DFT results

initially clean Al(110) surface with Br at a coverage of 8.9 × 10¹⁴ cm⁻², recoil ejection of AlBr2 from the surface, AlBr2 launched outward along the surface normal with 2.983 eV, all its atoms at one velocity, 2 Al-Br surface bonds, Al 1.16 Å below the highest atom, 0.90 nm² cell at 0 K, single run, the outgoing fragment being the kicked atoms with any ligands still hanging on, minus any that broke away / r2SCAN molecular dynamics / magnetic moment within the departing fragment's atomic spheres (at 31.23 fs): 0.00 μB / magnetic moment within the departing fragment's atomic spheres (at 66.3 fs): 0.00 μB / magnetic moment within the departing fragment's atomic spheres (at 128.63 fs): 0.00 μB
clean amorphous HfO2 after replacing O with 2 F at 7.5 nm⁻², recoil ejection of HfF from the surface, HfF launched outward along the surface normal with 8.571 eV, all its atoms at one velocity, 6 Hf-F surface bonds, Hf 1.82 Å below the highest atom, 1.19 nm² cell at 0 K, single run, the outgoing fragment being the kicked atoms with any ligands still hanging on, minus any that broke away / r2SCAN molecular dynamics (remark: may be off, as the trajectory didn't conserve energy well; a learned potential made the glass) / magnetic moment within the departing fragment's atomic spheres (at 344.33 fs): 0.00 μB / magnetic moment within the departing fragment's atomic spheres (at 425.33 fs): 0.00 μB
HF-modified a-InGaZnO4 (7.7 HF per nm² added to the bare surface), recoil ejection of InF from the surface, InF given 8.361 eV along the outward surface normal as one unit, bound by 3 In-O and 2 In-F bonds, In 1.80 Å beneath the top atom, 1.16 nm² cell, T = 0 K, one MD run, leaving fragment counted as the kicked atoms and any ligands that stayed on them, without those that detached / r2SCAN molecular dynamics (remark: may be off, as the trajectory didn't conserve energy well; a learned potential made the glass) / magnetic moment within the departing fragment's atomic spheres (at 14.8 fs): 0.00 μB / magnetic moment within the departing fragment's atomic spheres (at 32.8 fs): 0.00 μB / magnetic moment within the departing fragment's atomic spheres (at 53.8 fs): 0.00 μB / magnetic moment within the departing fragment's atomic spheres (at 83.8 fs): 0.00 μB / magnetic moment within the departing fragment's atomic spheres (at 122.8 fs): 0.00 μB / magnetic moment within the departing fragment's atomic spheres (at 181.3 fs): 0.00 μB
oxygen-modified β-Si3N4(10-10) (formerly bare, 2 N substituted by 3 O, 6.0 per nm²), recoil ejection of SiO3 from the surface, kick along the outward normal to the group SiO3 as a whole with ligands that it shared with its neighbours, which has 1 Si-O and 3 O-Si bonds to the surface and whose Si lies 2.42 Å below the highest atom, 1.32 nm² cell at 0 K, one trajectory after a recoil of 29.67 eV, the departing fragment being the kicked atoms with any ligands that hung on them, less any that have broken away / r2SCAN molecular dynamics / magnetic moment within the departing fragment's atomic spheres (at 78.81 fs): 0.01 μB / magnetic moment within the departing fragment's atomic spheres (at 117.92 fs): 0.35 μB / magnetic moment within the departing fragment's atomic spheres (at 119.51 fs): 0.30 μB / magnetic moment within the departing fragment's atomic spheres (at 127.41 fs): 0.16 μB / magnetic moment within the departing fragment's atomic spheres (at 164.07 fs): 0.00 μB
initially clean Mo(110) surface with H at a coverage of 3.6 × 10¹⁴ cm⁻², recoil ejection of MoH from the surface, recoil of 8.011 eV along the outward normal given to the entire MoH group with the ligands it shares with neighbours, 10 Mo–Mo and 2 H–Mo bonds to the surface, Mo 1.07 Å beneath the top atom, cell area 0.84 nm², 0 K, one trajectory, leaving fragment counted as the kicked atoms and ligands that stayed on, excluding any that detached / r2SCAN molecular dynamics / magnetic moment within the departing fragment's atomic spheres (at 143.49 fs): 4.46 μB / magnetic moment within the departing fragment's atomic spheres (at 189.5 fs): 4.53 μB / magnetic moment within the departing fragment's atomic spheres (at 242.23 fs): 4.55 μB
(100) surface of MgO, initially bare, where 5.7 O per nm² are each replaced by 2 Cl, recoil ejection of MgCl from the surface, kick along the outward normal to the group MgCl as a whole with ligands that it shared with its neighbours, which has 5 Mg-Cl and 1 Cl-Mg bonds to the surface and whose Mg lies 1.42 Å below the highest atom, 1.41 nm² cell at 0 K, one trajectory after a recoil of 7.92 eV, the departing fragment being the kicked atoms with any ligands that hung on them, less any that have broken away / r2SCAN molecular dynamics / magnetic moment within the departing fragment's atomic spheres (at 10.16 fs): 0.00 μB / magnetic moment within the departing fragment's atomic spheres (at 21.25 fs): 0.00 μB / magnetic moment within the departing fragment's atomic spheres (at 32.84 fs): 0.00 μB / magnetic moment within the departing fragment's atomic spheres (at 43.04 fs): 0.00 μB / magnetic moment within the departing fragment's atomic spheres (at 56.55 fs): 0.00 μB / magnetic moment within the departing fragment's atomic spheres (at 70.92 fs): 0.00 μB